First-principles data

When a 2D form of ClLiO2 [P42/ncm] (2 ML) is calculated with HSE06+D3, the computed Eg^dir is 4.624 eV.
We ran r2SCAN on the (010) surface of Ge2SeTe [Cm] (10.1 Å film) and found that its computed Eg^dir is 1.168 eV.
We ran HSE06 on K2MoO2S2 [C2/c] and found that its computed Eg^dir is 3.260 eV.
We ran PBEsol on Cs2Te3 [Immm] and found that its computed Eg^dir is 0.639 eV.
We ran HSE06+D3 on ordered Hf0.4Zr0.6Se2 [C2/m] and found that its computed Eg^dir is 1.155 eV.
We ran HISS on the (100) GaO surface [Immm] (film 9.8 angstroms in thickness) and found that its computed Eg^dir is 2.444 eV.
We ran HSE06 on the (110) GeTe2 surface [I-42d] (film 16.4 angstroms in thickness) and found that its computed Eg^dir is 0.810 eV.
When the (110) surface of K2LiGaAs2 [Cmce] (14.4 Å film) is calculated with PBEsol, the computed Eg^dir is 0.966 eV.
When the (11-20) CaO6PdSe surface [P312] (film 7.5 angstroms in thickness) is calculated with HISS, the computed Eg^dir is 2.698 eV.
When the (010) surface of Ag4SiSe4 [Cm] (4.4 Å film) is calculated with HISS, the computed Eg^dir is 0.705 eV.
We ran LDA on the (100) LiNaO2Zn surface [C2/m] (film 5.3 angstroms in thickness) and found that its computed Eg^dir is 1.962 eV.
We ran EV93 on Li2HgSiSe4 [I-42m] and found that its computed Eg^dir is 1.852 eV.
When the (100) Al2As2InSb surface [I-4m2] (film 10.6 angstroms in thickness) is calculated with LDA, the computed Eg^dir is 1.015 eV.
When ordered Cd0.75Hg0.25S [Pmn21] is calculated with HSE06, the computed Eg^dir is 1.744 eV.
When the (001) BaLa2O6Sn surface [P21/c] (film 8.7 angstroms in thickness) is calculated with HISS, the computed Eg^dir is 4.370 eV.
We ran r2SCAN on the (11-20) AgO2Tl surface [R-3m] (film 8.6 angstroms in thickness) and found that its computed Eg^dir is 0.181 eV.
We ran HSE06 on the (100) ordered Sn0.8Ge0.2Te surface [I4] (film 19.7 angstroms in thickness) and found that its computed Eg^dir is 1.028 eV.
We ran HISS+SOC on the (11-20) Cu2LaO4Y surface [P-3m1] (film 7.3 angstroms in thickness) and found that its computed Eg^dir is 3.938 eV.
When the (11-20) surface of TlGeSbBr6 [P312] (10.7 Å film) is calculated with PBEsol (remark: doubtful: the cells may differ in a second way, such as a distortion that only some of them made, so their differences needn't come from the stated change), the computed Eg^dir is 2.049 eV.
We ran HSE06 on Br2Ca3O4Si [P-1] and found that its computed Eg^dir is 5.776 eV.
We ran LDA on the (100) surface of Cs2AgAuCl6 [I4/mmm] (10.8 Å film) and found that its computed Eg^dir is 1.133 eV.
We ran TASK on Ca3N2 [P-3m1] and found that its computed Eg^dir is 3.207 eV. In experiments on Ca3N2 (α, anti-bixbyite, Ia-3), the band gap is 1.55 eV.
When a 2D form of InSbSe [Pm] (1-layer slab) is calculated with HISS, the computed Eg^dir is 2.560 eV and the hole conductivity effective mass (directional harmonic mean) is 3.131 m0.
We ran PBEsol on the (100) surface of CsMgBi [P4/nmm] (12.5 Å film) and found that its computed Eg^dir is 0.517 eV.
When the (001) BaCdO2 surface [Pnma] (film 6.0 angstroms in thickness) is calculated with r2SCAN, the computed Eg^dir is 2.135 eV.
We ran HISS on the (11-20) surface of RbY2TlS4 [P-6m2] (6.0 Å film) and found that its computed Eg^dir is 3.147 eV.
We ran HSE06 on the (001) BaF6Si surface [Fm-3m] (film 12.8 angstroms in thickness) and found that its computed Eg^dir is 8.405 eV.
We ran HISS on the (010) Al2Ga2NP3 surface [Cm] (film 3.7 angstroms in thickness) and found that its computed Eg^dir is 3.590 eV.
We ran HSE06 on the (110) ordered MgS0.5Te0.5 surface [I-42d] (film 8.6 angstroms in thickness) and found that its computed Eg^dir is 3.523 eV.
When B2NP [R3m] is calculated with PBEsol (remark: doubtful: the gap is so narrow that the bands may be crossed or inverted), the computed Eg^dir is 1.285 eV.
When a (0001) film of Mg3Bi2 (about 14 Å thick, with Sb for the outermost Bi) is calculated with PBEsol, the computed Eg^dir is 0.424 eV.
When the (100) BeCd4Te5 surface [Imm2] (film 4.4 angstroms in thickness) is calculated with HSE06, the computed Eg^dir is 2.945 eV.